Calculated properties

Calculations on calcium lanthanum cadmium silicide (CaLaCd2Si2) (Imm2) with r2SCAN+rVV10 yield a formation energy of -0.46 eV atom⁻¹.

Calculations on tantalum rhodium boride (TaRh2B4) (Immm) (+0.75% strain applied along the [001] axis) with SevenNet-0 (machine-learned potential) (remark: doubtful: it relaxed to a cell whose proportions differ from the given one's by over 8%) yield an E(ε) − E(0) of 0.280 meV atom⁻¹ and a σ (uniaxial, tension positive) of 1.220 GPa.

Calculations on Hf3RhCu2 (P4/mmm) with DFT (r2SCAN) yield a V/N of 16.9 Å^3/atom.

With HISS+SOC, we obtain for BiAl2SbO8 (Immm) a theoretical band gap Eg of 3.71 eV.

With DFT (r2SCAN), we obtain for gold mercury indium telluride (Au3Hg2In3Te8) (P-4) (in the Ag3Hg2In3Te8 lattice) a minimum optical phonon frequency ω_min at the Γ point (imaginary modes negative) of 10.08 cm-1.

With MACE-MPA-0 (machine-learned potential), we obtain for orthorhombic RuB2 (+1% equibiaxial strain in (100)) an E(ε) − E(0) of 3.487 meV atom⁻¹ and a direction-averaged in-plane stress σip (positive for tension) of 6.160 GPa.

With DFT (PBEsol), we obtain for ordered Ga0.5Al0.5N (R3m) a V/N of 10.9 Å^3/atom.

Calculations on AgRb4CsO2Te (P4/mmm) with DFT (PBEsol) yield a θD from elastic constants of 156.6 K.